First-principles data

Crystal & System & Functional & Quadrupole coupling eQVzz/h of ²⁵Mg [MHz] & Net spin on the atom (in its Voronoi cell) [electrons] \\
\hline
magnesia (MgO) & Cd-on-Mg substitution, charge +1, spin 1/2, about D2h symmetry, nucleus: Mg with 6 O at 2.05 to 2.12 Å, 2.12 Å from the atom with the most spin, mean of 2 alike & DD-PBE0 on HSE06 geometries & 1.99 & 0.005 \\